r²SCAN+rVV10 run on Y-doped polar orthorhombic HfO₂ (Pca2₁) with Y on 6.25% of cation sites and charge-compensating vacancies on 1.56% of O sites, film orientation (111), biaxial strain -3%, alloy model: one Hf₃₀Y₂O₆₃ SQS, domain state: single, tensor axes: 1 = long axis, 3 = P direction from the fluorite reference (remark: not checked against measurements) finished: piezoelectric constant d33,f of a clamped film (along its normal) = -3.76 pm/V
DFT (LDA) run on wurtzite AlN with Y on 8.33% of the cation sites, (0001) film at -1% biaxial strain, one quasi-random Al44Y4N48 cell, single domain (remark: the same calculation in r2SCAN+rVV10 missed its lab check) finished: piezoelectric constant d33,f of a clamped film (along its normal) = 4.90 pm/V
r²SCAN+rVV10 run on Nd-doped polar orthorhombic ZrO₂ (Pca2₁) with Nd on 6.25% of cation sites and charge-compensating vacancies on 1.56% of O sites, film orientation (001), biaxial strain +2%, alloy model: one Zr₃₀Nd₂O₆₃ SQS, domain state: single, tensor axes: 1 = long axis, 3 = P direction from the fluorite reference (remark: not checked against measurements) finished: piezoelectric constant d33,f of a clamped film (along its normal) = -7.02 pm/V
DFT-r2SCAN run on polar orthorhombic (Pca21) ZrO2 with La on 6.25% of the cation sites, Si on 3.12% of the cation sites and compensating vacancies on 1.56% of the O sites, stress-free, one quasi-random Zr29La2SiO63 cell, single domain, axis 1 the long one and 3 along the polarization as counted from fluorite (remark: not checked against measurements; the polar phase is strongly distorted) finished: piezoelectric constant d33,f of a clamped film (along c) = -5.24 pm/V
DFT (LDA) run on Lu-doped polar orthorhombic ZrO₂ (Pca2₁) with Lu on 6.25% of cation sites and charge-compensating vacancies on 1.56% of O sites, film orientation (111), biaxial strain 0%, alloy model: one Zr₃₀Lu₂O₆₃ SQS, domain state: single, tensor axes: 1 = long axis, 3 = P direction from the fluorite reference (remark: not checked against measurements) finished: piezoelectric constant d33,f of a clamped film (along its normal) = -1.13 pm/V
DFT (LDA) run on wurtzite-structure GaN containing 16.7 at.% zinc and 16.7 at.% zirconium relative to total cations, (0001) film, εxx = εyy = 0%, single SQS cell (Ga₃₂Zn₈Zr₈N₄₈), single ferroelectric domain (remark: the same calculation in r2SCAN+rVV10 missed its lab check) finished: piezoelectric constant d33,f of a clamped film (along its normal) = 7.27 pm/V
DFT-PBEsol run on Pca2₁ Hf₀.₅Zr₀.₅O₂:N (3.12% anion-site substitution, 1.56% of O sites vacant for charge compensation), film orientation (001), biaxial strain +2%, alloy model: one Hf₁₆Zr₁₆O₆₁N₂ SQS, domain state: single, tensor axes: 1 = long axis, 3 = P direction from the fluorite reference (remark: not checked against measurements) finished: piezoelectric constant d33,f of a clamped film (along its normal) = -4.88 pm/V
DFT (LDA) run on polar orthorhombic (Pca21) ZrO₂, monodomain (111) film at a biaxial strain of +3%, Voigt axes set with 1 on the long axis and 3 on the polarization vector counted from the fluorite structure (remark: not checked against measurements) finished: piezoelectric constant d33,f of a clamped film (along its normal) = 1.29 pm/V
DFT-PBEsol run on polar orthorhombic (Pca2_1) Hf₀.₅Zr₀.₅O₂, Si on 6.25% of cation sites, uncompensated O vacancies on 3.12% of O sites, 0 GPa, Hf₁₅Zr₁₅Si₂O₆₂ quasirandom supercell, single configuration, single domain, 1-axis on the long axis, 3-axis on the polarization vector as defined from cubic fluorite (remark: not checked against measurements; the polar phase is strongly distorted; functionals disagree widely) finished: piezoelectric constant d33,f of a clamped film (along c) = -5.05 pm/V
r²SCAN+rVV10 run on wurtzite-structure AlN containing 16.7 at.% magnesium and 16.7 at.% silicon relative to total cations, (0001) film, εxx = εyy = +3%, single SQS cell (Al₃₂Mg₈Si₈N₄₈), single ferroelectric domain (remark: this method missed its lab check) finished: piezoelectric constant d33,f of a clamped film (along its normal) = 7.91 pm/V
DFT-r2SCAN run on Sr-doped polar orthorhombic Hf₀.₅Zr₀.₅O₂ (Pca2₁) with Sr on 3.12% of cation sites and charge-compensating vacancies on 1.56% of O sites, film orientation (001), biaxial strain -2%, alloy model: one Zr₁₆Hf₁₅SrO₆₃ SQS, domain state: single, tensor axes: 1 = long axis, 3 = P direction from the fluorite reference (remark: not checked against measurements) finished: piezoelectric constant d33,f of a clamped film (along its normal) = -1.85 pm/V
r²SCAN+rVV10 run on wurtzite AlN containing 8.33 at.% indium relative to total cations, (0001) film, εxx = εyy = -1%, single SQS cell (Al₄₄In₄N₄₈), single ferroelectric domain (remark: this method missed its lab check) finished: piezoelectric constant d33,f of a clamped film (along its normal) = 3.19 pm/V
DFT-PBEsol run on silicon-doped ZrO₂ in the polar Pca2_1 phase, Si on 6.25% of cation sites, film orientation (111), biaxial strain -1%, alloy model: one Zr₃₀Si₂O₆₄ SQS, domain state: single, tensor axes: 1 = long axis, 3 = P direction from the fluorite reference (remark: not checked against measurements) finished: piezoelectric constant d33,f of a clamped film (along its normal) = -5.40 pm/V
DFT-r2SCAN run on polar orthorhombic (Pca21) ZrO2 with Al on 12.5% of the cation sites and F on 6.25% of the anion sites, stress-free, one quasi-random Zr28Al4O60F4 cell, single domain, axis 1 the long one and 3 along the polarization as counted from fluorite (remark: not checked against measurements; the polar phase is strongly distorted; a more distorted form of the stress-free polar phase is lower) finished: piezoelectric constant d33,f of a clamped film (along c) = -5.86 pm/V
DFT (LDA) run on wurtzite GaN containing 16.7 at.% yttrium relative to total cations, (0001) film, εxx = εyy = +2%, single SQS cell (Ga₄₀Y₈N₄₈), single ferroelectric domain (remark: the same calculation in r2SCAN+rVV10 missed its lab check) finished: piezoelectric constant d33,f of a clamped film (along its normal) = 7.20 pm/V
r²SCAN+rVV10 run on wurtzite Al₀.₆₇Sc₀.₃₃N containing 16.7 at.% boron relative to total cations, (0001) film, εxx = εyy = -1%, single SQS cell (Al₂₄Sc₁₆B₈N₄₈), single ferroelectric domain (remark: this method missed its lab check) finished: piezoelectric constant d33,f of a clamped film (along its normal) = 9.41 pm/V
DFT-r2SCAN run on La-doped polar orthorhombic HfO₂ (Pca2₁) with La on 6.25% of cation sites and charge-compensating vacancies on 1.56% of O sites, film orientation (001), biaxial strain +2%, alloy model: one Hf₃₀La₂O₆₃ SQS, domain state: single, tensor axes: 1 = long axis, 3 = P direction from the fluorite reference (remark: not checked against measurements) finished: piezoelectric constant d33,f of a clamped film (along its normal) = -7.03 pm/V
DFT (LDA) run on polar orthorhombic (Pca21) HfO₂, monodomain (011) film at a biaxial strain of +1%, Voigt axes set with 1 on the long axis and 3 on the polarization vector counted from the fluorite structure (remark: not checked against measurements) finished: piezoelectric constant d33,f of a clamped film (along its normal) = -1.73 pm/V
DFT (LDA) run on wurtzite GaN containing 33.3 at.% yttrium relative to total cations, (0001) film, εxx = εyy = -1%, single SQS cell (Ga₃₂Y₁₆N₄₈), single ferroelectric domain (remark: the same calculation in r2SCAN+rVV10 missed its lab check) finished: piezoelectric constant d33,f of a clamped film (along its normal) = 7.53 pm/V
r²SCAN+rVV10 run on V-doped polar orthorhombic (Pca2_1) ZrO₂ with V on 12.5% of the cation sites and compensating vacancies on 3.12% of the cation sites, 0 GPa, Zr₂₇V₄O₆₄ quasirandom supercell, single configuration, single domain, 1-axis on the long axis, 3-axis on the polarization vector as defined from cubic fluorite (remark: not checked against measurements) finished: piezoelectric constant d33,f of a clamped film (along c) = -4.36 pm/V
DFT-r2SCAN run on Sr-doped polar orthorhombic ZrO₂ (Pca2₁) with Sr on 3.12% of cation sites and charge-compensating vacancies on 1.56% of O sites, film orientation (001), biaxial strain -2%, alloy model: one Zr₃₁SrO₆₃ SQS, domain state: single, tensor axes: 1 = long axis, 3 = P direction from the fluorite reference (remark: not checked against measurements; functionals disagree widely) finished: piezoelectric constant d33,f of a clamped film (along its normal) = -2.02 pm/V
DFT (LDA) run on Ba-doped polar orthorhombic ZrO₂ (Pca2₁) with Ba on 3.12% of cation sites and charge-compensating vacancies on 1.56% of O sites, film orientation (001), biaxial strain -2%, alloy model: one Zr₃₁BaO₆₃ SQS, domain state: single, tensor axes: 1 = long axis, 3 = P direction from the fluorite reference (remark: not checked against measurements; functionals disagree widely) finished: piezoelectric constant d33,f of a clamped film (along its normal) = -3.62 pm/V
DFT-PBEsol run on polar orthorhombic (Pca21) Hf0.5Zr0.5O2 with Gd on 12.5% of the cation sites and compensating vacancies on 3.12% of the O sites, (111) film at +2% biaxial strain, one quasi-random Hf14Zr14Gd4O62 cell, single domain, axis 1 the long one and 3 along the polarization as counted from fluorite (remark: not checked against measurements; the polar phase is strongly distorted; functionals disagree widely) finished: piezoelectric constant d33,f of a clamped film (along its normal) = 8.01 pm/V
DFT-r2SCAN run on titanium-doped HfO₂ in the polar Pca2_1 phase, Ti on 12.5% of cation sites, film orientation (111), biaxial strain +2%, alloy model: one Hf₂₈Ti₄O₆₄ SQS, domain state: single, tensor axes: 1 = long axis, 3 = P direction from the fluorite reference (remark: not checked against measurements) finished: piezoelectric constant d33,f of a clamped film (along its normal) = -6.58 pm/V